Crystal, Symmetry, System, Method, Remark, Surface energy per unit area [J m-2]
RbAlS2, Ama2, "(110) surface, 7.8 Å film", r2SCAN, -, 0.6
tetragonal Ti5In2Sb (100), I4/mmm, d_slab = 8.3 Å, PBEsol, -, 1.5
trigonal Lu2O2Se (lutetium oxyselenide), P-3m1, "(11-20) facet, d_slab = 3.7 Å", PBEsol, -, 1.1
Ni3Sn-type UPt3 (0001), -, d_slab = 5.0 Å, LDA, doubtful: it includes the strain energy of another functional's geometry, 1.7
VPt, P4/mmm, "(110) surface, 5.7 Å film", MEAM (force field), -, 2.8
orthorhombic YZn2Sn2 (001), Cmcm, d_slab = 8.6 Å, optPBE-vdW, doubtful: it includes the strain energy of another functional's geometry, 0.8
monoclinic Fe3Si4 (010), C2/m, d_slab = 5.4 Å, PBEsol, -, 2.2
monoclinic In6GaSn2 (100), C2/m, d_slab = 18.6 Å, HSE06, doubtful: it includes the strain energy of another functional's geometry, 0.5
BaRh2GaAs, I4mm, "(100) surface, 6.3 Å film", SevenNet-0 (machine-learned potential), -, 0.9
Pd3Au3Cu2, Immm, "(100) surface, 7.8 Å film", rev-vdW-DF2, doubtful: it includes the strain energy of another functional's geometry, 1.7
orthorhombic Pd6CuAl2 (100), Fmmm, d_slab = 6.0 Å, PBEsol, -, 1.8
monoclinic In2Ga2N3As (010), Cm, d_slab = 5.1 Å, HSE06, doubtful: it includes the strain energy of another functional's geometry, 0.8
monoclinic Ba2InPbP (010), P21/m, d_slab = 7.1 Å, PBEsol, -, 0.6
tetragonal W5As4 (110), I4/m, d_slab = 6.8 Å, HSE06, doubtful: it includes the strain energy of another functional's geometry, 1.3
tetragonal GaAl4As3Sb2 (100), I-4m2, d_slab = 6.2 Å, PBEsol, -, 0.7
CaZn2P2, P-3m1, "(10-11) surface, 9.2 Å film", PBEsol, -, 1.0
hexagonal Ti6ZnAs2 (10-10), P-62m, d_slab = 5.9 Å, SCAN+rVV10, doubtful: it includes the strain energy of another functional's geometry, 2.3
Pd2Te3, R-3c, "(10-11) surface, 8.6 Å film", r2SCAN, doubtful: it includes the strain energy of another functional's geometry, 0.5
Pt6Ge3Si, Amm2, "(010) surface, 5.2 Å film", PBEsol, -, 1.4
tetragonal CdZn2SeTe2 (100), I-4m2, d_slab = 8.6 Å, PBEsol, -, 0.3
monoclinic Nb2Al3 (110), C2/m, d_slab = 9.7 Å, PBEsol, -, 2.4
CrB-type ScSi, Cmcm, "(100) surface, 7.9 Å film", PBEsol, -, 2.1
rhombohedral Cd2Zn3STe4 (11-20), R3m, d_slab = 6.5 Å, LDA, doubtful: it includes the strain energy of another functional's geometry, 0.3
rhombohedral Zr6RuIn (10-10), R-3, d_slab = 4.7 Å, HSE06, doubtful: it includes the strain energy of another functional's geometry, 1.5